Computed values

Q: What does MS0 give for As substituting for O (site 2 of 4) in Cs2Li2TiO4 [P-1] (1 in 16) (remark: doubtful: it includes the strain energy of another functional's geometry)?
A: The substitution energy is 5.1 eV.